First-principles data

Ba4ZrSn3P4Cl4, sheet by DFT (PBE) (remark: doubtful: it includes the strain energy of another functional's geometry) → energy of mixing from BaSnPCl and BaZrPCl as such sheets 10.36 meV/atom